HSE06@PBE predicts that GaIn3O6 (space group R3, No. 146) ((0001) in-plane biaxial strain of -1%) has a computed band gap of 2.69 eV.
optB88-vdW predicts that a 2D slab of Sc2SeTe2 (+3% in-plane uniaxial strain perpendicular to the shortest lattice vector, other dimensions fixed) has a computed band gap of 0.82 eV.
HSE06 gives Mg2SSe (space group P3m1, No. 156) a computed band gap of 3.89 eV.
GGA-PBEsol predicts that Ru2HfN3 (space group P-3m1, No. 164) has a computed band gap of 0.00 eV.
Experiment gives CuLaOTe (P4/nmm) a band gap of 2.31 eV (298 K, bulk sample). GW (G0W0@PBE) predicts that CuLaOTe (space group P4/nmm, No. 129) has a computed band gap of 2.41 eV.
LDA gives C14 Laves phase Fe2Nb ((0001) in-plane biaxial strain of -4.5%) (remark: doubtful) a computed band gap of 0.00 eV.
HSE03 predicts that a 2D slab of GaInTe3 has a computed band gap of 0.55 eV.
GW (G0W0@PBE) predicts that Zn2CdMgO4 (space group P3m1, No. 156) has a computed band gap of 1.48 eV.